First-principles data

amorphous In-Ga-O with In:Ga = 2:1, O atom (bonded to 4 In at 2.10 to 2.31 Å), defect-free, quenched sample 5
functional: r2SCAN
remark: such values missed their lab check; a learned potential made the glass; the sign means little, as η is near 1
quadrupole coupling C_Q of ¹⁷O: -2.32 MHz
field-gradient asymmetry η: 0.99

amorphous In-Zn-O with In:Zn = 5:1, O atom (bonded to 3 In and 1 Zn at 2.05 to 2.34 Å), defect-free, quenched sample 5
functional: HSE06 on r²SCAN geometries
remark: such values missed their lab check; a learned potential made the glass
quadrupole coupling C_Q of ¹⁷O: 3.66 MHz

amorphous In-Ga-Zn oxide (In:Ga:Zn = 2:3:1), O atom (bonded to 2 Ga and 1 Zn; 3.96 Å from the defect) at an O vacancy holding one H (charge +1; as H on metal; the missing O was bonded to 1 In and 2 Ga; nearest metals Ga at 1.6 Å, In at 2.5 Å, Ga at 2.8 Å, Ga at 2.8 Å and In at 3.2 Å)
functional: LAK on r²SCAN geometries
remark: such values missed their lab check; a learned potential made the glass; includes a lasting rearrangement of the glass
quadrupole coupling C_Q of ¹⁷O: 5.63 MHz

amorphous oxide with a metal composition of In:Ga:Zn = 10:1:1, O atom (bonded to 4 In; 3.57 Å from the defect) at an O vacancy holding one H (charge +1; as H on metal; the missing O was bonded to 4 In; nearest metals In at 2.0 Å, In at 2.5 Å, In at 2.6 Å, In at 3.4 Å and In at 4.2 Å)
functional: LAK on r²SCAN geometries
remark: such values missed their lab check; a learned potential made the glass
quadrupole coupling C_Q of ¹⁷O: -1.78 MHz